Computed values

With MS0, we obtain for K3Ca2F7 in I4/mmm an electron effective mass of 0.59 m_e.

Calculations on V2NbSi2 in P4/mbm with PBEsol (remark: doubtful) yield an electrical resistivity at 300 K of 83.0 μΩ cm.

With EAM (force field), we obtain for Ti4MoWAl6 in C2/m (remark: without LO-TO splitting) a top zone-centre optical mode of 291 cm⁻¹.

With HSEsol, we obtain for AuAg2Zn in I4/mmm (in the unit cell of AuCu2Zn) a calculated energy gap of 0.00 eV.